Computed values

## Ge₂Si₃C₃Sn₂ (space group No. 160)
LDA results
remark: doubtful: it includes the strain energy of another functional's geometry
heat of formation: 0.50 eV/atom

## GeSiO₄ (space group No. 20)
MACE-MPA-0 (machine-learned potential) results
incompressibility: 17 GPa

## KAgO (space group No. 216)
GGA-PBE results
remark: without LO-TO splitting
highest optical phonon frequency at Γ: 226 cm⁻¹

## GeCSi6 (space group Cm), -3.6% biaxial strain in the (100) plane, other dimensions held
optB88-vdW results
density of states within about 0.2 eV of the Fermi energy: 0.102 states/eV per atom
E_strain: 34.88 meV/atom
average in-plane stress (σxx + σyy)/2 (tensile > 0): -8.772 GPa

## wurtzite zinc sulphide (space group No. 186), B4-type starting model
PBE+D3(BJ) results
remark: doubtful: it includes the strain energy of another functional's geometry
heat of formation: -0.87 eV/atom
lab value: ZnS (sphalerite, F-43m): formation enthalpy = -202.9 kJ/mol (298 K)

## PbPtH₆ (space group No. 166)
GGA-PBE results
volumetric mass density: 8.045 g/cm^3
mean nearest-neighbor separation: 1.757 Å
a-axis length: 6.698 Å
unit cell dimension c: 6.508 Å
average distance from the H site to the atoms in its nearest-neighbour shell: 1.651 Å

## CoNiCu (space group C2), -4.5% biaxial strain in the (010) plane
GGA-PBEsol results
density of states within about 0.2 eV of the Fermi energy: 1.134 states/eV per atom
spin polarization near EF: -71.92 %
maximum local spin moment: 1.566 Bohr magnetons
average in-plane stress (σxx + σyy)/2 (tensile > 0): -18.00 GPa

## GeSnO2 (space group P4mm)
rev-vdW-DF2 results
V/N: 16.1 Å^3/atom

## Zn4SeTe3 (space group P-4m2)
PBE+D3 results
calculated VBM–CBM gap: 1.03 eV

## Ti₂NiSi₆ (space group No. 71)
GGA-PBE results
heat of formation: -0.28 eV/atom

## SnSi₁₁ (space group No. 156)
SCAN results
remark: doubtful: it includes the strain energy of another functional's geometry
heat of formation: 0.09 eV/atom

## Ta₃Co₃Ge₂Si (space group No. 174)
SevenNet-0 (machine-learned potential) results
heat of formation: -0.47 eV/atom